Formula & Case & Method & Remark & σ_surf along the 5.16 Å cell vector (tension-positive convention) [N/m] & τ_⊥ (surface stress normal to the 5.16 Å cell edge, tension positive) [N/m] & Magnitude of the shear component of the surface stress along the 5.16 Å axis [N/m] \\
\hline
a free-standing (100) film of 8 cation layers cut from tetragonal (P42/nmc) HfO2 & indexed on a 3.6 × 3.6 × 5.2 Å cell, with 3 HCl taken up on each face per 37 Å² cell & r2SCAN+rVV10 & not checked against measurements & -2.13 & 0.99 & 0.08 \\
t-ZrO2 (110) slab in vacuum (P42/nmc, 6 cation layers) & indexed on a 3.6 × 3.6 × 5.2 Å cell, at +1.5% biaxial strain, bare, held to its symmetry & r2SCAN+rVV10 & not checked against measurements; keeps its phase only while its symmetry is held & 3.67 & 6.54 & 0.01 \\